DFT results

Task: estimate the r2SCAN molecular dynamics result for a PKA on the O sublattice of Ga1 In1 O4 Zn1 (layered Ga/Zn-ordered phase, b < a < c, coordinated to 2 Ga + 2 Zn, 182 atoms, T = 0 K, direction [-0.03 -1 -0.16] at 44° to the closest bond, passing 0.7 Å from the Ga atom 3.9 Å along the path, one run at 17.2 eV recoil) (remark: may be off, as a trajectory didn't conserve energy well).
Answer: kinetic energy of the primary knock-on atom at 28.67 fs 3.50 eV, kinetic energy of the primary knock-on atom at 43.31 fs 0.90 eV, kinetic energy of the primary knock-on atom at 64.56 fs 0.53 eV, kinetic energy of the primary knock-on atom at 94.89 fs 0.24 eV, kinetic energy of the primary knock-on atom at 138.84 fs 0.04 eV and kinetic energy of the primary knock-on atom at 209.36 fs 0.30 eV

Task: estimate the r2SCAN molecular dynamics result for a PKA on the Hf sublattice of Hf1 O2 (baddeleyite-type P2_1/c (a < b < c, β = 99°), 7-fold coordinated by O, 192 atoms, T = 0 K, PKA direction [-1 0.71 -0.52], 22° from the direction toward a bonded neighbour, passing 0.8 Å from the O atom 4.9 Å ahead, one run at E_PKA = 32.6 eV).
Answer: kinetic energy of the primary knock-on atom at 8.68 fs 29.26 eV, kinetic energy of the primary knock-on atom at 12.51 fs 25.43 eV, kinetic energy of the primary knock-on atom at 18.47 fs 18.95 eV, kinetic energy of the primary knock-on atom at 28.38 fs 12.61 eV, kinetic energy of the primary knock-on atom at 41.76 fs 7.43 eV and kinetic energy of the primary knock-on atom at 62.6 fs 3.39 eV